DFT results

| Crystal | Space group | Functional | Result |
|---|---|---|---|
| AlGeTm | Cmcm, #63 | r2SCAN | Drude plasma energy ħΩ_p 4.30 eV; vF,rms 7.42 ×10⁵ m/s; interconnect figure of merit ρλ 20.8 ×10⁻¹⁶ Ω m²; smallest intraband plasma frequency 3.54 eV; ωp,max 4.93 eV; resistivity × MFP along the best axis 15.0 ×10⁻¹⁶ Ω m² |
| C24H34Cl2N4NiO4P2S4 | P-1, #2 | r2SCAN+rVV10 | main component Vzz of the EFG tensor at Cl 34.6 ×10²¹ V/m²; electric field gradient asymmetry η at the chlorine nucleus 0.12; unsigned quadrupole coupling constant (QCC) of Cl 68.4 MHz; maximum chlorine nuclear quadrupole resonance (NQR) frequency 34.3 MHz |